Calculated properties

tetragonal CuSn2Ta (space group P4/nmm) by r2SCAN meta-GGA -> colour CIELAB (L*) 79, colour CIELAB (a*) -1, colour CIELAB (b*) 1, colour CIELAB (C*) 1
rhombohedral C4NTi8 (space group R-3m) by r2SCAN meta-GGA -> colour CIELAB (L*) 72, colour CIELAB (a*) 3, colour CIELAB (b*) 3, colour CIELAB (C*) 4